[r²SCAN] sinoite (disilicon dinitride oxide), B replacing Si neighboring a vacant O site, most stable configuration of each charge state (remark: not checked against measurements): relaxation volume for q = +1, E_F at the VBM = -3.8 Å^3, relaxation volume in charge state +1 with the Fermi level at the conduction band minimum = 6.8 Å^3, biaxial strain coefficient of the formation energy ((001) plane, tensile strain positive) in charge state +1, Fermi energy at the valence-band maximum = 27 meV/%, formation energy strain slope, uniaxial tension ∥ [100], q = +1, E_F − E_VBM = 0 = 23 meV/%